Computed values

the gas-phase ion-pair formation e⁻ + TeH(NMe2) → Te(NMe2)⁺ + H⁻ + e⁻ by PBE0-D3(BJ)//ωB97X-D3(BJ) (remark: not checked against measurements) → 0 K thermochemical limit for the reaction 9.32 eV
dissociative electron capture by gaseous Ir(SiH3)(CO)2 to form the Ir(CO)2⁻ anion and neutral SiH3 by ωB97M-V//ωB97X-D3(BJ) (remark: not checked against measurements) → 0 K thermochemical limit for the reaction 1.08 eV